{"compound": "amorphous SiO₂ with 4.1×10¹⁴ OH/cm²", "system": "MoOF4 adsorbed on a full inhibitor layer of acetic acid (bound by AcOH + OH* → C2H3O2* + H2O; 3.4 per nm²), less one molecule per cell,, 1.45 nm² periodic slab model", "method": "HSE06-D3(BJ)//r²SCAN+rVV10", "remark": "not checked against measurements; one patch of a glass that a learned potential made; the slab has a lower form", "energy of molecular adsorption, with negative values meaning bound [eV]": -0.99}
{"compound": "amorphous Al₂O₃ with 7.2×10¹⁴ OH/cm²", "system": "H2 adsorbed on a full inhibitor layer of trichloro(propyl)silane (bound by Si(nPr)Cl3 + H* → SiC3H7Cl2* + HCl; 2.7 per nm²), 1.11 nm² periodic slab model", "method": "ωB97M-V//r²SCAN+rVV10", "remark": "r2SCAN+rVV10 missed its lab check on layers' densities and losses; one patch of a glass that a learned potential made; the slab has a lower form", "energy of molecular adsorption, with negative values meaning bound [eV]": -0.14}
{"compound": "clean (110) surface of tungsten", "system": "(cyclopentadienyl)tris(dimethylamido)hafnium adsorbed on a full inhibitor layer of butanal (bound by butanal → C4H7O* + ½ H2; 4.0 per nm²), less one molecule per cell,, 1.48 nm² periodic slab model", "method": "r²SCAN+rVV10", "remark": "not checked against measurements", "energy of molecular adsorption, with negative values meaning bound [eV]": -1.05}
{"compound": "amorphous Si₃N₄ surface with 4.3 NH₂ nm⁻² and 4.3 NH nm⁻²", "system": "W(CO)6 adsorbed, 1.16 nm² periodic slab model", "method": "optB88-vdW//r²SCAN+rVV10", "remark": "not checked against measurements; one patch of a glass that a learned potential made; the slab has a lower form", "energy of molecular adsorption, with negative values meaning bound [eV]": -0.68}
{"compound": "bare Ru(0001)", "system": "NH3 adsorbed on a full inhibitor layer of bis(dimethylamino)dimethylsilane (bound by SiMe2(NMe2)2 → SiC6H17N2* + ½ H2; 1.9 per nm²), 1.57 nm² cell", "method": "optB88-vdW//r²SCAN+rVV10", "remark": "r2SCAN+rVV10 missed its lab check on layers' densities and losses; the reference surface relaxed to a lower form", "energy of molecular adsorption, with negative values meaning bound [eV]": -0.46}
{"compound": "amorphous HfO₂ with 6.7×10¹⁴ OH/cm²", "system": "MoCl5 adsorbed on a full inhibitor layer of 3-hexyne (bound by hexyne + H* → C6H11*; 2.5 per nm²), 1.19 nm² periodic slab model", "method": "optB88-vdW//r²SCAN+rVV10", "remark": "not checked against measurements; one patch of a glass that a learned potential made; the adsorbed precursor is ionized, so this holds only at about one per cell", "energy of molecular adsorption, with negative values meaning bound [eV]": -1.01}
{"compound": "clean (110) surface of molybdenum", "system": "MoCl5 adsorbed on a full inhibitor layer of 1-hexyne (bound by BuCCH → C6H9* + ½ H2; 5.9 per nm²), less one molecule per cell,, 1.54 nm² periodic slab model", "method": "rev-vdW-DF2//r²SCAN+rVV10", "remark": "not checked against measurements; it binds more strongly between the inhibitors; the adsorbed precursor is ionized, so this holds only at about one per cell", "energy of molecular adsorption, with negative values meaning bound [eV]": -1.06}
{"compound": "amorphous TiO₂ with 4.1×10¹⁴ OH/cm²", "system": "dimethylbis(methylcyclopentadienyl)hafnium adsorbed, 1.46 nm² periodic slab model", "method": "ωB97M-V//r²SCAN+rVV10", "remark": "not checked against measurements; one patch of a glass that a learned potential made", "energy of molecular adsorption, with negative values meaning bound [eV]": -1.31}
{"compound": "bare TiN(100)", "system": "(1-ethyl-1,4-cyclohexadiene)(ethylbenzene)ruthenium adsorbed on a full inhibitor layer of butanethiol (bound by BuSH → C4H9S* + ½ H2; 5.6 per nm²), less one molecule per cell,, 1.78 nm² cell", "method": "rev-vdW-DF2//r²SCAN+rVV10", "remark": "not checked against measurements; the reference layer relaxed to a lower form", "energy of molecular adsorption, with negative values meaning bound [eV]": -0.57}
{"compound": "bare Cu(100)", "system": "MoOCl4 adsorbed, 1.01 nm² cell", "method": "RPBE//r²SCAN+rVV10", "remark": "not checked against measurements; a structure isn't fully relaxed", "energy of molecular adsorption, with negative values meaning bound [eV]": -1.17}
{"compound": "AlN(0001) with a mixed 3:1 NH₂:NH₃ termination, one group on every top Al atom", "system": "trimethoxy(propyl)silane adsorbed, 1.00 nm² periodic slab model", "method": "r²SCAN+rVV10", "remark": "not checked against measurements; the polar slab has an unscreened field", "energy of molecular adsorption, with negative values meaning bound [eV]": -0.82}
{"compound": "bare C54-TiSi2(001)", "system": "MoCl5 adsorbed on a full inhibitor layer of acetic acid (bound by AcOH → C2H3O2* + H*; 3.2 per nm²), less one molecule per cell,, 1.57 nm² cell", "method": "r²SCAN+rVV10", "remark": "not checked against measurements; the slab has a lower form", "energy of molecular adsorption, with negative values meaning bound [eV]": -4.09}